* Ru2CoTi3Si3 (space group Amm2): DFT-LDA (remark: doubtful: it includes the strain energy of another functional's geometry) energy of mixing from TiCoSi and TiRuSi in the P-62m structure 7.848 meV/atom